Calculated properties

We ran DFT (r2SCAN) on KLi6RuO6 (R-3m) and found that its field gradient Vzz (O) is 6.75 ×10²¹ V/m², its field gradient's asymmetry (O) is 0.19, its quadrupole coupling size (O) is 4.18 MHz and its highest NQR line (O) is 1.25 MHz. We ran DFT (r2SCAN) on CaYCo4 (F-43m) and found that its field gradient Vzz (Ca) is 0.00 ×10²¹ V/m², its field gradient Vzz (Y) is 0.00 ×10²¹ V/m², its field gradient Vzz (Co) is -1.59 ×10²¹ V/m², its field gradient's asymmetry (Co) is 0.00, its quadrupole coupling size (Co) is 16.1 MHz and its highest NQR line (Co) is 3.45 MHz. We ran r2SCAN+U on ordered inverse spinel Mg2MnO4 and found that its field gradient Vzz (Mn) is 1.06 ×10²¹ V/m², its field gradient's asymmetry (Mn) is 0.45, its quadrupole coupling size (Mn) is 8.43 MHz and its highest NQR line (Mn) is 2.44 MHz. When Rb2HfO2(OH)2 (C2/m) is calculated with DFT (r2SCAN), the field gradient Vzz (Rb) is 6.31 ×10²¹ V/m², the field gradient's asymmetry (Rb) is 0.22, the quadrupole coupling size (Rb) is 20.4 MHz, the highest NQR line (Rb) is 10.3 MHz, the field gradient Vzz (Hf) is -24.7 ×10²¹ V/m² and the field gradient's asymmetry (Hf) is 0.67. When NbRh4Al5 (P4/mmm) is calculated with DFT (r2SCAN), the field gradient Vzz (Nb) is 6.71 ×10²¹ V/m², the field gradient's asymmetry (Nb) is 0.00, the quadrupole coupling size (Nb) is 51.9 MHz and the highest NQR line (Nb) is 8.65 MHz. We ran DFT (r2SCAN) on Cu3VO4 (I-42m) and found that its field gradient Vzz (V) is 0.28 ×10²¹ V/m², its field gradient's asymmetry (V) is 0.00, its quadrupole coupling size (V) is 0.355 MHz, its highest NQR line (V) is 0.076 MHz, its field gradient Vzz (O) is 0.192 ×10²¹ V/m² and its field gradient's asymmetry (O) is 0.20. We ran r2SCAN+rVV10 on CsPaH2Cl8 (P-1) and found that its field gradient Vzz (Cs) is -2.10 ×10²¹ V/m², its field gradient's asymmetry (Cs) is 0.39, its quadrupole coupling size (Cs) is 0.174 MHz, its highest NQR line (Cs) is 0.037 MHz, its field gradient Vzz (Pa) is -5.32 ×10²¹ V/m² and its field gradient's asymmetry (Pa) is 0.68. We ran DFT (r2SCAN) on Ca2YW2O8(AsO4) (I41/a) and found that its field gradient Vzz (W) is -32.6 ×10²¹ V/m², its field gradient's asymmetry (W) is 0.62, its field gradient Vzz (As) is 2.92 ×10²¹ V/m², its field gradient's asymmetry (As) is 0.00, its quadrupole coupling size (As) is 22.0 MHz and its highest NQR line (As) is 11.0 MHz. We ran r2SCAN+U+rVV10 on Fr2MnBr4 (P21/m) and found that its field gradient Vzz (Mn) is 1.32 ×10²¹ V/m², its field gradient's asymmetry (Mn) is 0.61, its quadrupole coupling size (Mn) is 10.5 MHz and its highest NQR line (Mn) is 2.97 MHz. When Hf2FeRh (P4/mmm) is calculated with DFT (r2SCAN), the field gradient Vzz (Hf) is -0.89 ×10²¹ V/m², the field gradient's asymmetry (Hf) is 0.00, the quadrupole coupling size (Hf) is 72.6 MHz, the highest NQR line (Hf) is 15.6 MHz, the field gradient Vzz (Fe) is 1.82 ×10²¹ V/m² and the field gradient's asymmetry (Fe) is 0.00. We ran DFT (r2SCAN) on BaCoGe (C2/m) and found that its field gradient Vzz (Ba) is 6.35 ×10²¹ V/m², its field gradient's asymmetry (Ba) is 0.84, its quadrupole coupling size (Ba) is 36.2 MHz, its highest NQR line (Ba) is 20.1 MHz, its field gradient Vzz (Co) is 7.02 ×10²¹ V/m² and its field gradient's asymmetry (Co) is 0.92. When CsYCoCl6 (C2) is calculated with r2SCAN+U+rVV10, the field gradient Vzz (Co) is 8.03 ×10²¹ V/m², the field gradient's asymmetry (Co) is 0.22, the quadrupole coupling size (Co) is 81.6 MHz and the highest NQR line (Co) is 17.4 MHz. When BaPdGaGe2 (I-4m2) is calculated with DFT (r2SCAN), the field gradient Vzz (Ge) is -7.57 ×10²¹ V/m², the field gradient's asymmetry (Ge) is 0.86, the quadrupole coupling size (Ge) is 35.9 MHz and the highest NQR line (Ge) is 5.60 MHz. When SrPt2AlSi (I-4m2) is calculated with DFT (r2SCAN), the field gradient Vzz (Sr) is 5.24 ×10²¹ V/m², the field gradient's asymmetry (Sr) is 0.00, the quadrupole coupling size (Sr) is 38.7 MHz, the highest NQR line (Sr) is 6.44 MHz, the field gradient Vzz (Al) is -0.49 ×10²¹ V/m² and the field gradient's asymmetry (Al) is 0.00. When CaCu2Ga (P63/mmc) is calculated with DFT (r2SCAN), the field gradient Vzz (Ca) is -2.82 ×10²¹ V/m², the field gradient's asymmetry (Ca) is 0.00, the quadrupole coupling size (Ca) is 2.78 MHz, the highest NQR line (Ca) is 0.596 MHz, the field gradient Vzz (Cu) is 5.73 ×10²¹ V/m² and the field gradient's asymmetry (Cu) is 0.00. We ran DFT (r2SCAN) on La2Y2Ge2N (I4/mmm) and found that its field gradient Vzz (Ge) is -2.48 ×10²¹ V/m², its field gradient's asymmetry (Ge) is 0.00, its quadrupole coupling size (Ge) is 11.7 MHz, its highest NQR line (Ge) is 1.96 MHz, its field gradient Vzz (N) is 3.20 ×10²¹ V/m² and its field gradient's asymmetry (N) is 0.00. We ran DFT (r2SCAN) on Na3Sr2PdO6 (C2/m) and found that its field gradient Vzz (Sr) is 7.11 ×10²¹ V/m², its field gradient's asymmetry (Sr) is 0.44, its quadrupole coupling size (Sr) is 52.5 MHz and its highest NQR line (Sr) is 8.61 MHz. When GdMo5O8 (P21/c) is calculated with r2SCAN+U, the field gradient Vzz (Gd) is -15.0 ×10²¹ V/m², the field gradient's asymmetry (Gd) is 0.68, the quadrupole coupling size (Gd) is 462 MHz and the highest NQR line (Gd) is 248 MHz. When CaSnWO6 (P-31c) is calculated with DFT (r2SCAN), the field gradient Vzz (Ca) is 0.23 ×10²¹ V/m², the field gradient's asymmetry (Ca) is 0.00, the quadrupole coupling size (Ca) is 0.226 MHz, the highest NQR line (Ca) is 0.048 MHz, the field gradient Vzz (Sn) is 3.20 ×10²¹ V/m² and the field gradient's asymmetry (Sn) is 0.00. We ran DFT (r2SCAN) on CaMg6Al (Amm2) and found that its field gradient Vzz (Ca) is 1.51 ×10²¹ V/m², its field gradient's asymmetry (Ca) is 0.48, its quadrupole coupling size (Ca) is 1.49 MHz, its highest NQR line (Ca) is 0.312 MHz, its field gradient Vzz (Al) is -1.95 ×10²¹ V/m² and its field gradient's asymmetry (Al) is 0.51. When CaPtZn11 (C2/m) is calculated with DFT (r2SCAN), the field gradient Vzz (Ca) is -1.13 ×10²¹ V/m², the field gradient's asymmetry (Ca) is 0.01, the quadrupole coupling size (Ca) is 1.11 MHz and the highest NQR line (Ca) is 0.238 MHz. When RbBaAlTe3 (Cmcm) is calculated with r2SCAN+rVV10, the field gradient Vzz (Rb) is -1.08 ×10²¹ V/m², the field gradient's asymmetry (Rb) is 0.52, the quadrupole coupling size (Rb) is 3.50 MHz, the highest NQR line (Rb) is 1.83 MHz, the field gradient Vzz (Ba) is -6.27 ×10²¹ V/m² and the field gradient's asymmetry (Ba) is 0.97. We ran r2SCAN+rVV10 on TlBiCl4 (C2/c) and found that its field gradient Vzz (Tl) is -7.15 ×10²¹ V/m², its field gradient's asymmetry (Tl) is 0.63, its field gradient Vzz (Bi) is 7.47 ×10²¹ V/m², its field gradient's asymmetry (Bi) is 0.55, its quadrupole coupling size (Bi) is 76.3 MHz and its highest NQR line (Bi) is 12.4 MHz. We ran DFT (r2SCAN) on Ca3Mg2Pd3 (P63/mcm) and found that its field gradient Vzz (Ca) is -1.07 ×10²¹ V/m², its field gradient's asymmetry (Ca) is 0.42, its quadrupole coupling size (Ca) is 1.05 MHz, its highest NQR line (Ca) is 0.222 MHz, its field gradient Vzz (Mg) is -0.09 ×10²¹ V/m² and its field gradient's asymmetry (Mg) is 0.00.